Simulation summary

We ran transition-state theory on RPBE with PBEsol's prefactor on Co/Pd(100), single adatom at a close-packed step (remark: the same calculation in r2SCAN+rVV10 missed its lab check on barriers; the slab's magnetism may be an artefact; the prefactor is assumed, and may be tenfold off) and found that its exchange-mediated step-descent rate per path, 25 °C is 5.7e+06 s⁻¹, its exchange-mediated step-descent rate per path, 100 °C is 8.6e+07 s⁻¹, its exchange-mediated step-descent rate per path, 250 °C is 1.9e+09 s⁻¹ and its exchange-mediated step-descent rate per path, 400 °C is 1.1e+10 s⁻¹.
When a single Pd adatom at a square-microfacet (A-type) step on the Re(0001) surface is calculated with transition-state theory on r²SCAN+rVV10 (remark: this method missed its lab check on barriers; the prefactor is assumed, and may be tenfold off), the exchange-mediated step-descent rate per path, 25 °C is 0.046 s⁻¹, the exchange-mediated step-descent rate per path, 100 °C is 27 s⁻¹, the exchange-mediated step-descent rate per path, 250 °C is 37000 s⁻¹ and the exchange-mediated step-descent rate per path, 400 °C is 2.1e+06 s⁻¹.
We ran transition-state theory on r²SCAN+rVV10 with PBEsol's prefactor on a single Mg adatom at a B step (with a triangular microfacet) of Ti(0001) (remark: this method missed its lab check on barriers; the prefactor is assumed, and may be tenfold off) and found that its exchange-mediated step-descent rate per path, 25 °C is 7800 s⁻¹, its exchange-mediated step-descent rate per path, 100 °C is 410000 s⁻¹, its exchange-mediated step-descent rate per path, 250 °C is 3.7e+07 s⁻¹ and its exchange-mediated step-descent rate per path, 400 °C is 4.5e+08 s⁻¹.
We ran transition-state theory on PBEsol on a single Hf atom adsorbed at the B step edge (triangular microfacet) of Ru(0001) (remark: the same calculation in r2SCAN+rVV10 missed its lab check on barriers; the search for paths was incomplete; a saddle lies slightly off the traced path; the prefactor is assumed, and may be tenfold off) and found that its exchange-mediated step-descent rate per path, 25 °C is 0.54 s⁻¹, its exchange-mediated step-descent rate per path, 100 °C is 180 s⁻¹, its exchange-mediated step-descent rate per path, 250 °C is 130000 s⁻¹ and its exchange-mediated step-descent rate per path, 400 °C is 5.1e+06 s⁻¹.